Calculated properties

At the PET-MAD (a learned potential) level, oxygen on Rh(111) at -3% strain shows an E_ads(O) at 1/4 ML of -2.70 eV, an adsorption energy E_ads of the O added between 1/4 and 1/2 ML of -2.20 eV, an oxygen adsorption energy for the coverage step from 1/2 to 1 ML of -0.801 eV and an O–surface stretching frequency at 1/4 ML of 541 cm-1.
According to r2SCAN meta-GGA, a Σ13(320) Mo grain boundary with S at interstitial site 3 and S substituted at the tight site has a segregation energy per point defect of -2.03 eV, an interfacial energy of the grain boundary of 0.148 J m-2, an excess volume per unit grain boundary area of 0.920 Å and a specific resistance of 1.221 fΩ m².
At the PET-MAD (a learned potential) level, the Ge(Si2+ site)-O-C(Si3+ site) migration pathway of boron in Si(001)/SiO2 interface structure B (strain +5.0%, across #19, Si-O-Si = 148 deg) shows a formation energy referenced to the atom in crystalline Si of 1.19 eV and a hop reaction energy (E_FS − E_IS) of -0.570 eV.
According to r2SCAN (CP2K, on a learned potential's structure), the Si hop via Si0–Si2+–O at the (001) Si/SiO2 interface (model A, entry 3, d_Si–Si = 2.40 Å, θ_Si–O–Si = 126°) has a formation energy referenced to the atom in crystalline Si of 4.41 eV and a migration energy barrier of 0 eV.
According to HSE06 (our DFT code, unrelaxed), sample 1 of Si0.5Ge0.5 contacted by amorphous Ni0.50(Si,Ge)0.50 with the Si atom at site 2 of plane 2 (adjacent to 2 Ge and 2 Si) replaced by Ga has a dopant segregation energy referenced to the bulk of -0.325 eV and a shift in the Schottky barrier for electrons of 0.454 eV.
At the PET-MAD (a learned potential, unrelaxed) level, the amorphous Ti0.50(Si,Ge)0.50 contact to Si0.5Ge0.5 with Se replacing Ge in the film (wide sample 9, site 5, neighbouring atoms 2 Ti, 2 Ge and 2 Si) shows a dopant segregation energy referenced to the bulk of -1.66 eV.
According to PET-MAD (a learned potential, unrelaxed), S for Si in plane 1 (site 1, with 1 Ti, 1 Ge and 3 Si as neighbours) at a contact of amorphous Ti0.50(Si,Ge)0.50 on Si0.5Ge0.5, sample 1 has a dopant segregation energy referenced to the bulk of -0.75 eV.
According to LDA (SIESTA, unrelaxed, minimal basis), a Σ5 CSL boundary in Co with a (210) boundary plane has a specific resistance of 0.3451 fΩ m².
At the PET-MAD (a learned potential) level, atomic oxygen on the Pb–Pb–Tl(0001) surface shows an E_ads(O) at 1/4 ML of -2.48 eV, an adsorption energy E_ads of the O added between 1/4 and 1/2 ML of -2.54 eV, an oxygen adsorption energy for the coverage step from 1/2 to 1 ML of -2.81 eV and an O–surface stretching frequency at 1/4 ML of 294 cm-1.
At the PET-MAD (a learned potential) level, O/Ag(111) (ε = +5%) shows an E_ads(O) at 1/4 ML of -1.69 eV, an adsorption energy E_ads of the O added between 1/4 and 1/2 ML of -0.573 eV, an oxygen adsorption energy for the coverage step from 1/2 to 1 ML of 0.801 eV and an O–surface stretching frequency at 1/4 ML of 295 cm-1.
At the PET-MAD (a learned potential) level, O hopping along Ge(for Si⁰)-Ge(for Si²⁺)-CH2(for O) at a Si(111)/SiO2 interface, model C (entry 45: Si-Si 2.42 Å, Si-O-Si 139°) shows a hop reaction energy (E_FS − E_IS) of 0.841 eV and a migration energy barrier of 3.89 eV.
At the r2SCAN (CP2K, on a learned potential's structure) level, Rb migration along the NH–Si⁴⁺–O path (NH replacing O) in amorphous SiO2 (model A, around site 116, Si–O–Si angles of 154° and 141°) shows a hop reaction energy (E_FS − E_IS) of 0.723 eV and a migration energy barrier of 2.91 eV.
According to r2SCAN meta-GGA, a 2-fold supercell of the copper Σ3(111) grain boundary containing interstitial oxygen at position 1 has a segregation energy per point defect of -0.558 eV, an interfacial energy of the grain boundary of -0.779 J m-2, an excess volume per unit grain boundary area of 0.665 Å and a specific resistance of 1.233 fΩ m².
According to PET-MAD (a learned potential, grain ang: 16, relaxed ang: 12), the Cu Σ19(331) grain boundary co-doped with C in interstitial position 1 and S on the tight Cu site (2-fold cell) has a segregation energy per point defect of -0.455 eV and an excess volume per unit grain boundary area of 0.895 Å.
According to PET-MAD (a learned potential), O/Mo(110) (ε = +2%) has an E_ads(O) at 1/4 ML of -5.09 eV, an adsorption energy E_ads of the O added between 1/4 and 1/2 ML of -4.88 eV, an oxygen adsorption energy for the coverage step from 1/2 to 1 ML of -4.28 eV and an O–surface stretching frequency at 1/4 ML of 463 cm-1.
According to a tunnelling model on HSE06 (our DFT code, unrelaxed), substitutional Se on Si site 1 of plane 1, with 4 Si nearest neighbors, in sample 3 of an amorphous Ni0.50Si0.50 contact to Si has a log₁₀(ρ_c in Ω·cm²) of -9.36.
According to r2SCAN meta-GGA, a Σ9(114) grain boundary in W with H in hole 1 and C in hole 3 has a segregation energy per point defect of -1.65 eV, an excess volume per unit grain boundary area of 0.504 Å and a specific resistance of 1.312 fΩ m².
At the BEEF-vdW (Quantum ESPRESSO) level, O2 on Pb(111) at -3% strain, with oxygen at 3/4 ML shows a barrier to O2 dissociation of 0.00 eV, an energy of dissociative adsorption of O2 of -2.96 eV and a work function of the surface without the incoming O2 of 4.64 eV.
At the r2SCAN (VASP, relaxed) level, Sb_Si at the a-Ti0.62Si0.38/Si contact (sample 2, plane 1, site 2, neighbours: 3 Ti, 4 Si) shows a dopant segregation energy referenced to the bulk of -1.06 eV, a shift in the Schottky barrier for electrons of -0.0162 eV and a change in volume relative to the undoped structure of 19.9 Å³.
At the a tunnelling model on r2SCAN (VASP, relaxed) level, substitutional Sb_Si on the film side of the a-Ti0.50(Si,Ge)0.50/Si0.5Ge0.5 interface (wide sample 3, site 11, coordination: 7 Ti + 3 Si) shows a log₁₀(ρ_c in Ω·cm²) of -9.01.
At the PET-MAD (a learned potential) level, oxygen on a monolayer of Pt on Pt on V(110) at +2% strain shows an E_ads(O) at 1/4 ML of -1.74 eV, an adsorption energy E_ads of the O added between 1/4 and 1/2 ML of -1.20 eV, an oxygen adsorption energy for the coverage step from 1/2 to 1 ML of 0.277 eV and an O–surface stretching frequency at 1/4 ML of 418 cm-1.
According to r2SCAN (our DFT code, free layers: 2, layers: 4), oxygen on Nb(110) has an E_ads(O) at 1/4 ML of -5.02 eV and a Δφ(θ = 1/4 ML) of -0.21 eV.
At the kinetic Monte Carlo on PET-MAD (a learned potential) level, oxygen on Ru_ML/Pt(111) exposed to 300 L O2 at 600 K shows a surface coverage of O atoms of 0.89 ML.
According to PET-MAD (a learned potential), a (10-11) grain boundary in Ru with S in hole 1 and S in hole 2, in a 2-fold cell has a segregation energy per point defect of -0.165 eV, an interfacial energy of the grain boundary of 0.198 J m-2 and an excess volume per unit grain boundary area of 1.15 Å.